DFT results

MS0 gives Re3WS6Te2 in P3m1 (remark: doubtful: it includes the strain energy of another functional's geometry) a ΔHf of -0.1 eV/atom.